Calculated properties

crystal	symmetry	method	energy of mixing ΔE_mix (reference states: InAlAsSb and InAlPSb, both in space group R3m) [meV/atom]
In2Al2AsPSb2	Pm	PBE	1.578